First-principles data

| Crystal | Symmetry | System | Functional | Remark | Result |
|---|---|---|---|---|---|
| TaSmNaKO5 | P4/nmm, tetragonal | Mg_Na, at the defect's most favorable μ limit | r²SCAN with HSE06 band edges | - | charge-state +1 formation energy (EF at the VB maximum) -3.43 eV; charge-state -1 formation energy (EF at the VB maximum) 5.99 eV |
| Ga2SiS | I-42d, tetragonal | H_i | DD-RSH-CAM | - | (+/-) level relative to the valence band maximum 1.39 eV; (+/-) level's depth below the conduction band minimum 0.73 eV |
| PSe | P2_1/c, monoclinic | (100) face, Se-terminated, with 2 P beneath, from the bulk band edges | HSE06 | - | electron affinity 3.3 eV |
| AgLaTeS | R-3m, rhombohedral | (10-17) face, S-terminated, with Te beneath | r²SCAN+rVV10 | - | vertical relaxation of surface sulfur (negative towards the centre of the slab) 0.09 Å |
| Ti3VC3 | Cmcm | (010) surface, ending in V over Ti2C3 | r²SCAN | - | E_surf 1.9 J/m² |
| SnCd2SiAs4 | I-4, tetragonal | (001) face, terminated by a half-occupied layer of As, with CdSn beneath, from the bulk band edges | HSE06 | - | electron affinity 4.4 eV |
| rutile GeO2 | P4_2/mnm, tetragonal | V_O–H_i center | HSE06 | - | total spin moment for q = +3 0 μ_B |
| WO2F2 | Pmc2_1, orthorhombic | - | HSE06 | The exfoliation energy lies outside the usual range, so it may be wrong | calculated band gap of the monolayer 3.80 eV |
| GaAs | - | Ga_As–V_As center | r²SCAN | Ga_As–v_As(-3) can rearrange into a lower defect; Ga_As–v_As can rearrange into a lower defect | (-/3-) level relative to the valence band maximum 0.97 eV |
| GaCd2CuTe4 | I-42m, tetragonal | (001) face, terminated by a half-occupied layer of Cd, with 2 Te beneath, from the bulk band edges | r²SCAN+rVV10 | - | ionisation energy 4.7 eV |
| CdCu2SiSe2S2 | C2, monoclinic | (100) face, terminated by a half-occupied layer of Cu, with SeS beneath, from the bulk band edges | r²SCAN | - | electron affinity 3.8 eV |
| Ta2NiBa3O9 | P-3m1, trigonal | (01-12) face, terminated by a half-occupied layer of O, with Ba beneath, from the bulk band edges | r²SCAN+U | - | ionisation energy 5.8 eV |